Sc2RuZn2 in I4/mmm / r²SCAN / average DOS within approximately ±0.4 eV of the Fermi level: 0.345 states/eV per atom
monoclinic lanthanum nickel gallium oxide La₂NiGaO₆ in C2/m, No. 12, neutral missing oxygen atom (site 2 of 2), supercell size: 40 atoms, reference: pure elements / HSE (remark: doubtful: it includes the strain energy of another functional's geometry) / defect formation enthalpy ΔH_f: 1.68 eV
tetragonal TaVMnOs intermetallic in I4/mmm, No. 139 / r²SCAN / mean atomic volume: 13.9 A^3/atom
cubic barium titanium tin oxide Ba₂TiSnO₆ in Fm3̄m, No. 225 / optB88-vdW / mean atomic volume: 13.9 A^3/atom